gaseous Al(Me-amd) (name: (N,N'-dimethylacetamidinato)aluminium) was studied in PBE0-D3(BJ)//ωB97X-D3(BJ) (remark: not checked against measurements; the ion is at best metastable), where its anion vertical detachment energy equals 0.48 eV. Within transition-state theory on HSE06-D3(BJ)//r²SCAN+rVV10, bis(ethylcyclopentadienyl)ruthenium adsorbed on a full inhibitor layer of tris(dimethylamino)(methyl)silane (bound by SiMe(NMe2)3 + H* → SiC5H15N2* + C2H7N; 1.4 per nm²) on non-crystalline SiO2 with 4.1 surface OH groups per square nanometer (simulation cell cross-section 1.45 nm²) (remark: not checked against measurements; one patch of a glass that a learned potential made; the slab has a lower form; with estimated vibrations) is found to have a Arrhenius activation energy of molecular desorption (250 °C) of 0.85 eV, a log10 of the rate constant of molecular desorption in s⁻¹ (150 °C) of 8.1, a log10 of the rate constant of molecular desorption in s⁻¹ (250 °C) of 10.1 and a log10 of the rate constant of molecular desorption in s⁻¹ (350 °C) of 11.4. wurtzite GaN alloyed with B at 4.17% of the cation sites (0 GPa, one Ga46B2N48 quasirandom supercell, spatially uniform +P to −P switching through P6_3/mmc) was studied in DFT (PBEsol), where its spontaneous polarization (half the charge switched along c) equals 136.1 μC/cm². O⁺ fragment ion production via e⁻ + PO2 → PO + O⁺ + 2e⁻ in the gas phase was studied in CCSD(T)//ωB97X-D3(BJ) (remark: not checked against measurements), where its thermochemical threshold energy at 0 K equals 18.60 eV. Within PBEsol + dilute-defect thermodynamics, a Si-on-W antisite in WSi2 (tungsten silicide) in I4/mmm (remark: not checked against measurements) is found to have an effective formation energy at low temperature (stoichiometric crystal) of 3.90 eV. the reaction SiH2I* → SiH2* + I* on Si-terminated hexagonal MoSi2(10-11) was studied in harmonic transition-state theory on optB88-vdW//rev-vdW-DF2 (remark: the same calculation in rev-vdW-DF2 missed its lab check on barriers; the surface itself rearranges), where its log10 of the forward rate constant in s⁻¹ (200 °C) equals 11.7, its log10 of the forward rate constant in s⁻¹ (300 °C) equals 11.8, its log10 of the forward rate constant in s⁻¹ (400 °C) equals 12.0 and its log10 of the backward rate constant in s⁻¹ (300 °C, per site at unit coverages) equals 7.6. Within CCSD(T)//PBE0-D3(BJ), the gas-phase reaction SiHMe(OEt)2 → SiH2Me(OEt) + MeCHO (remark: not checked against measurements) is found to have an activation enthalpy at 298 K (one step) of 285.0 kJ/mol. A Zn atom (neighbours O at 1.84, 1.87 and 1.94 Å; nearest metal Ga at 2.71 Å; 2.36 Å from the defect) at an O vacancy (charge +2; the missing O was bonded to 1 In, 1 Ga and 1 Zn; nearest metals In at 2.3 Å, Zn at 2.4 Å, Ga at 2.7 Å, Zn at 2.9 Å and Zn at 3.5 Å) in amorphous InGaZnO4 of low density (4.75 g/cm³) was studied in HSE06 ΔSCF on r²SCAN geometries (remark: not checked against measurements; a learned potential made the glass; includes a lasting rearrangement of the glass; without the cell's charged background, about 0.2 eV higher per unit of positive charge), where its core-level Zn 2p binding-energy shift (relative to its element's mean in the defect-free film) equals 0.72 eV.